First-principles data

At the r2SCAN level, BaMnO2 in C2/c shows a formation energy from the elements of -2.40 eV atom⁻¹. According to r²SCAN+U, YCoMnF7 in Pna21 has a formation energy from the elements of -3.37 eV atom⁻¹.